DFT results

harmonic transition-state theory on rev-vdW-DF2 run on decomposition of adsorbed CH3CH2C(O)CCHCHC to adsorbed CH3CH2CO and adsorbed CCHCHC on the Co(0001) surface (remark: this method missed its lab check on barriers) finished: log₁₀ of the forward rate constant kf (s⁻¹) at 200 °C = 7.8, log₁₀ of the forward rate constant kf (s⁻¹) at 300 °C = 8.8, log₁₀ of the forward rate constant kf (s⁻¹) at 400 °C = 9.4, log10 of the reverse rate constant in s⁻¹ at 300 °C, per site at unit coverages = 9.9